First-principles data

gas-phase DI channel e⁻ + GeHI → 2e⁻ + GeI⁺ + H
functional: CCSD(T)//ωB97X-D3(BJ)
remark: not checked against measurements
0 K thermochemical threshold energy: 9.93 eV

amorphous Si3N4 with 4.3 NH2 and 4.3 NH per nm², etch step (*N)3Si(NH2) + HF(g) → (*N)2SiF(NH2) + *NH (HF breaking the Si-N back bond), at the Si that starts bonded to N at 1.72, N at 1.75, N at 1.77 and N at 1.77 Å, whose 1.77 Å bond breaks, 1.16 nm² cell
functional: HSE06-D3(BJ)//r2SCAN+rVV10 with a CCSD(T) cluster correction
remark: r2SCAN+rVV10 missed its lab check on barriers; a higher saddle may lie on the way; its edge-sharing tetrahedra may be unusually reactive; one patch of a glass that a learned potential made; one site of one small amorphous model; the saddle covers only a later part of the step; the surface is metastable, as it has a lower form
activation energy Ea with respect to the adsorbed reactant state: 1.96 eV
transition-state energy minus the sum of the isolated reactant energies: 1.13 eV

gas-phase DI channel e⁻ + TaCl4 → 2e⁻ + TaCl3⁺ + Cl
functional: ωB97M-V//ωB97X-D3(BJ)
remark: not checked against measurements
0 K thermochemical threshold energy: 11.96 eV

a free-standing (101) film of 8 cation layers cut from polar orthorhombic (Pca21) HfO2, polar axis c, with 5 H2O taken up on each face per 36 Å² cell
functional: r2SCAN+rVV10
remark: not checked against measurements; it may have no barrier to the lower form; only metastable
average cation–OH bond length for 3-fold coordinated OH on the positive polar surface: 2.26 Å
average Bader charge of OH coordinated to 3 cations on the positively polarized surface: -0.69 e
mean Bader charge of H2O bound to no cations (at the polarization's positive face): 0.00 e
average bond length of H2O coordinated to 1 cation on the positively polarized surface: 2.24 Å
average Bader charge qB of H2O attached to 1 cation on the positively polarised face: -0.03 e

gas-phase ion-pair formation e⁻ + InCl2(NHtBu) → InCl2⁻ + NHtBu⁺ (rearranged) + e⁻
functional: PBE0-D3(BJ)//ωB97X-D3(BJ)
remark: not checked against measurements
0 K thermochemical threshold energy: 4.31 eV

Si2N2O [Cmc21], vacancy of O, charge +1, spin 1/2, about Cs symmetry, nucleus: Si with 1 O at 1.62 Å and 3 N at 1.71 to 1.75 Å, 3.0 Å from the atom with the most spin, mean of 2 alike
functional: r2SCAN on HSE06 geometries
remark: this charge is never the stable one
∫(ρ↑ − ρ↓) dV over the atom's Voronoi cell: 0.005 electrons

quartz (silica) [P3_221], H hopping between interstitial positions, path: the lowest for long-range travel along one line, charge -1
functional: PBEsol
remark: not checked against measurements
barrier height for migration: 0.21 eV

the reaction Al(CH3CH(CH2)CH3)F2* → Al(CH3CH(CH2)CH3)F* + F* on Al-terminated γ-TiAl(110)
functional: RPBE//rev-vdW-DF2
remark: this method puts whole depositions too far uphill
ΔE of reaction with adsorbates at infinite separation: 0.42 eV

gas-phase reaction AlMe2Et → AlMeEt + Me
functional: a collision-limit estimate on r2SCAN-D4//PBE0-D3(BJ)
remark: not checked against measurements
upper bound on log10(k∞/s⁻¹) at 200 °C: -17.9
upper bound on log10(k∞/s⁻¹) at 300 °C: -11.8
upper bound on log10(k∞/s⁻¹) at 400 °C: -7.4

H-Ge(110) surface with each top Ge atom singly terminated, etch step (*Ge)(*GeH)2GeH + HBr(g) → (*Ge)(*GeH)GeHBr + *GeH2 (HBr breaking the Ge-Ge chain bond), simulation box with 1.36 nm² in-plane area
functional: r2SCAN+rVV10
transition-state shift in the cell's outward dipole moment, referenced to the surface before the step: -0.77 e Å
charge q on the reacting Br at the TS geometry by Hirshfeld partitioning: -0.34 e
charge q on the reacting H at the TS geometry by Hirshfeld partitioning: -0.05 e
outward dipole moment of the cell with the products adsorbed, relative to the unreacted surface: -0.20 e Å

a free-standing (010) film of 7 cation layers cut from β (C2/m) Ga2O3, indexed on a 12.2 × 3.0 × 5.8 Å cell, bare
functional: r2SCAN+rVV10
remark: not checked against measurements; it may have no barrier to the lower form; only metastable
surface stress along the 5.81 Å cell edge (tensile positive): -1.41 N/m
surface stress ⊥ 5.81 Å cell edge (+ tensile, − compressive): 1.19 N/m
magnitude of the surface stress fxy (x along the 5.81 Å cell edge): 0.18 N/m

the gas-phase dissociative electron attachment e⁻ + TiMe3 → TiMe2 + CH3⁻
functional: CCSD(T)//ωB97X-D3(BJ)
remark: not checked against measurements
0 K thermochemical threshold energy: 2.82 eV

amorphous Ga-Zn-O with Ga:Zn = 1:2, O atom (bonded to 1 Ga and 3 Zn; 3.22 Å from the defect) at an O vacancy holding one H (charge -1; as H on metal; the missing O was bonded to 2 Ga and 1 Zn; nearest metals Zn at 1.6 Å, Ga at 1.8 Å, Zn at 3.0 Å, Ga at 3.2 Å and Zn at 3.3 Å)
functional: r2SCAN
remark: such values missed their lab check; a learned potential made the glass; metals trap two of the electrons, and in HSE06 such forms are almost never as stable as charge +1
nuclear quadrupole coupling constant C_Q of ¹⁷O: 2.99 MHz
ηQ: 0.45

marcasite-type cobalt diarsenide, r2SCAN-relaxed structure, c < a < b
functional: LAK + Boltzmann transport with a constant mean free path
remark: the same calculation in r2SCAN missed its lab check; so anisotropic that a polycrystal's value can lie far from the mean
single-band carrier concentration at 295 K from the absolute value of the mean RH: 8.02 ×10²² cm⁻³
Hall mobility at 295 K normalized to a 1 nm mean free path: 0.329 cm²/Vs

amorphous Al2O3 on amorphous InGaZnO4, model's 2 O atoms bonded to three Al and one Ga in the amorphous Al2O3 in a stack
functional: PBEsol on HSE06 geometries
remark: atoms' shifts narrowly missed their lab check; one small model of the interface; the band offset between the layers probably has the wrong sign
mean initial-state O 1s core-level shift (CLS), referenced to the average BE inside the a-InGaZnO4: 0.29 eV
lowest value of the initial-state O 1s core-level shift (CLS) with the mean line inside the a-InGaZnO4 layer taken as zero: 0.05 eV
highest initial-state O 1s binding energy shift with respect to the average inside the a-InGaZnO4: 0.53 eV

lone Ni atom adsorbed on Cu(111) with both in-plane lattice constants expanded by 1.5%
functional: r2SCAN+rVV10
shortest distance to an Cu atom at the most stable adsorption site: 2.33 Å
height above the topmost atom of the clean surface at the most stable adsorption site: 1.78 Å
q_Bader at the most stable adsorption site: 0.09 e
absolute value of the Hirshfeld-projected spin moment on the adatom, most stable site: 1.08 μB
hcp−fcc hollow-site energy difference: 0.013 eV

the reaction CH2CC* → CHCC* + H* on Ni/Si-terminated NiSi(111)
functional: RPBE//rev-vdW-DF2
remark: not checked against measurements
ΔE of reaction with adsorbates at infinite separation: -0.20 eV

amorphous In-Ga-Zn oxide (In:Ga:Zn = 1:3:2), O atom (bonded to 1 In and 2 Ga at 1.84 to 2.24 Å), defect-free, quenched sample 2
functional: r2SCAN
remark: such values missed their lab check; a learned potential made the glass
nuclear quadrupole coupling constant C_Q of ¹⁷O: 6.08 MHz
ηQ: 0.59

free-standing (110)-cut slab of CaF₂-type CeO2 (Fm-3m) containing 8 cation planes, 1 O per face in a 42 Å² surface unit cell, each replaced with 2 Cl
functional: one-shot HSE06 on r2SCAN+rVV10 orbitals and geometries
remark: this method missed its lab check; the k-mesh can miss a band edge
IE from the bulk valence band edge (two-face mean): 9.19 eV

Ru(0001) with a terrace Cl coverage of 1.0 nm⁻², etch step *RuO3 + *Cl → RuO3Cl(g) (the Ru is an adatom, and takes Cl from the terrace), periodic surface cell, 1.01 nm² in area
functional: rev-vdW-DF2//r2SCAN+rVV10
remark: not checked against measurements; a higher saddle may lie on the way; a lower path may exist; a structure isn't fully relaxed
E_act: 1.02 eV

wurtzite AlN with Ca on 12.5% of the cation sites and Ti on 12.5% of the cation sites, stress-free, one quasi-random Al36Ca6Ti6N48 cell, single domain
functional: LDA
remark: not checked against measurements
C11: 306 GPa
C12: 146 GPa
C13: 122 GPa
C33: 252 GPa
C44: 91 GPa

He + Y system (two neutral atoms in free space), head-on impact, CM-frame energies, lowest electronic state obtained
functional: scalar-relativistic Hartree-Fock
remark: not checked against measurements
turning-point distance for a collision energy of 1 eV: 1.906 Å
turning-point distance for a collision energy of 3 eV: 1.560 Å
turning-point distance for a collision energy of 10 eV: 1.240 Å
turning-point distance for a collision energy of 30 eV: 0.943 Å
turning-point distance for a collision energy of 100 eV: 0.648 Å
turning-point distance for a collision energy of 300 eV: 0.4403 Å

amorphous In-Ga-Zn-O (In:Ga:Zn = 4:2:3), O atom (bonded to 1 In and 2 Ga; 3.56 Å from the defect) at an O vacancy holding one H (charge -1; as H on metal; the missing O was bonded to 3 In; nearest metals In at 1.7 Å, In at 2.1 Å, In at 2.3 Å, Ga at 3.0 Å and Zn at 3.1 Å)
functional: r2SCAN
remark: not checked against measurements; a learned potential made the glass; it may ionize in a larger cell; metals trap two of the electrons, and in HSE06 such forms are almost never as stable as charge +1; without the cell's charged background, about 0.2 eV higher per unit of positive charge; with the core hole its sign may differ
O 1s XPS binding energy shift (initial-state approximation) referenced to the mean of all O sites in the defect-free film: 0.17 eV
initial-state O 1s core-level binding energy shift relative to the same atom in the defect-free structure: -0.05 eV

molecular O2 interstitial defect in low-density a-InGaZnO4 (5.53 g/cc), site by a void, relaxed structure for q = 0: triplet O2, zero metal coordination on each O
functional: r2SCAN
remark: a learned potential made the glass; not checked against measurements, and a related check on crystals missed; one site in one model
(0/-1) acceptor level below the conduction band: 0.29 eV

AlCu4 [P2_13]
functional: rev-vdW-DF2
atomic volume: 12.4 A^3/atom

H interstitial defect in amorphous In2O3, q = +1, O–H group with O–In = 2.22, 2.30, 2.44 Å and H···O = 2.5 Å to the next O
functional: r2SCAN
remark: a learned potential made the glass; this method's wavenumbers just missed their lab check
O-H stretching mode frequency (harmonic): 3760 cm^-1
O-H bond length: 0.966 Å
net Bader charge of H: 0.60 e

dimerized Si(100) slab (2×1 reconstruction, one terminal H per dimer atom), band of the bend of SiH bonded to three Si (10 modes per cell) at the reacting site before the step Si-H* + MoCl5 → Si-MoCl4* + HCl, computational cell 1.2 nm² in area
functional: PBEsol
harmonic vibrational frequency (intensity-weighted average): 585 cm^-1

an O vacancy in amorphous In-Ga oxide (In:Ga = 1:2), 180-atom sample no. 3
functional: r2SCAN + transition-state theory
remark: a learned potential made the glass; not checked against measurements
diffusion activation energy of the defect (charge state +2, 100–400 °C): 1.03 eV
log10 of the Arrhenius prefactor of the diffusivity in cm²/s for charge +2 between 100 and 400 °C: -0.8

LaAuAl3 [I4mm], r2SCAN structure
functional: LAK
ballistic conductance per unit area across the (001) plane: 0.312 ×10¹⁵ S/m²
ballistic conductance per unit area across the (100) plane: 0.342 ×10¹⁵ S/m²
ballistic conductance per unit area across the (110) plane: 0.318 ×10¹⁵ S/m²
ballistic conductance per unit area across the (101) plane: 0.346 ×10¹⁵ S/m²
ballistic conductance per unit area across the (111) plane: 0.324 ×10¹⁵ S/m²

bare W(110) surface, reaction [C4H10O3P]H* + HfCp2Me2 → [C4H10O3P]Hf(C5H5)2Me* + CH4 (HfCp2Me2 = bis(cyclopentadienyl)dimethylhafnium) at a full inhibitor layer of butylphosphonic acid (bound by BuPO3H2 → PC4H10O3* + ½ H2; 5.4 per nm²), 1.48 nm² of surface per supercell
functional: r2SCAN+rVV10
remark: not checked against measurements; from a constrained structure, not a true saddle
transition-state level, with the zero of energy at the separated reactants: 4.35 eV
reaction barrier from the adsorbed state: 4.96 eV

Zn + Nb system (two neutral atoms in free space), lowest state found, a positive value means Nb is the positive end of the dipole
functional: scalar-relativistic r2SCAN
dipole moment μ at an interatomic distance of 0.7 Å: 3.81 D
dipole moment μ at an interatomic distance of 0.8 Å: 4.23 D
dipole moment μ at an interatomic distance of 0.9 Å: 4.57 D
dipole moment μ at an interatomic distance of 1 Å: 5.61 D
dipole moment μ at an interatomic distance of 1.1 Å: 5.42 D
dipole moment μ at an interatomic distance of 1.2 Å: 5.14 D

aqueous cleavage of the Zn-O bond of Zn(OH)(H2O)2-OSn(OH)3 (a cluster model of an oxide of In, Ga, Zn or Sn, such as IGZO or ITO) by oxalic acid, pathway with the entering group first bound to the metal, at 1 M etchant with 3 more explicit waters
functional: PBE0-D3(BJ)/SMD//B3LYP-D4
remark: this method missed its lab check; the vibrations don't confirm a saddle; includes the metal's uptake of water; the metal may hold too few waters; forms with a further bridge, which can be much lower, were left out
ΔG of TS2 vs. separated reactants (Zn–O formation, 25 °C): -100.5 kJ mol⁻¹